Computed values

compound & space group & functional & mean distance from the Pd site to its 9 nearest neighbours [Å] \\
\hline
intermetallic Ba2Mg4PdPt & #6 & DFT (PBEsol) & 2.969 \\